- GeTe(111) [Fm-3m] grown on SnS2(0001) [P-3m1]: r²SCAN+rVV10 work of separation per unit area 0.28 J/m2, shortest interatomic distance across the interface 2.78 Å, dipole potential step across the interface -0.55 eV
- Mn2Au(110) [I4/mmm] grown on Pt2Si(101) [I4/mmm]: r²SCAN+rVV10 work of separation per unit area 2.72 J/m2, shortest interatomic distance across the interface 2.51 Å, ΔΦ (Mn2Au relative to Pt2Si) -0.24 eV
- NiSi(011) [Pnma] grown on Mo2C(111) [Pbcn]: r²SCAN+rVV10 work of separation per unit area 3.98 J/m2, shortest interatomic distance across the interface 2.02 Å, ΔΦ (NiSi relative to Mo2C) 0.66 eV
- Mn2Au(001) [I4/mmm] grown on SrNiF6(11-20) [R-3m]: r²SCAN+rVV10 (remark: this method failed a lab check: work of separation) work of separation per unit area 3.78 J/m2
- Na(110)/CrB-type NbB(010): r²SCAN+rVV10 interface separation energy 1.19 J/m2, adhesion work (no more than twice the surface energy of the metal) 0.53 J/m2, equilibrium contact angle 0 degrees, metal–substrate distance 2.72 Å
- F-43m AlSb(110) on P-4m2 InGaSb2(100) [zincblende (110)], fit 2: r²SCAN+rVV10 work of separation per unit interface area 1.35 J/m2, shortest interatomic distance across the interface 2.67 Å, potential energy step across the interfacial dipole layer -0.03 eV
- Cr(110) on HfO2(210) (polar orthorhombic hafnia structure): r²SCAN+rVV10 (remark: this method failed a lab check: a work of adhesion's change between two substrates) interface separation energy 1.82 J/m2, adhesion work (no more than twice the surface energy of the metal) 1.82 J/m2, equilibrium contact angle 115 degrees
- Tl2O(0001) [R-3m] grown on HfS2(0001) [P-3m1]: r²SCAN+rVV10 work of separation per unit area 0.37 J/m2, shortest interatomic distance across the interface 3.73 Å, dipole potential step across the interface -0.59 eV